Computed values

Formula; Case; Functional; Remark; Bond length d(As-Ga) [angstrom]; Bond length d(As-In) [angstrom]; Surface–adsorbate As–Cl bond length [angstrom]
bare In0.5Ga0.5As(110); "surface As atom (bonded to 2 Ga and In, and to Cl of the adsorbate; 0.6 Å below the adsorbate-free surface's top heavy atom) beside reacted Cl2 (split into Cl (on In) and Cl (on As)), coverage 0.69 per nm²"; r²SCAN+rVV10; "the alloy is an ordered stand-in; other products may be lower"; 2.48; 2.77; 2.22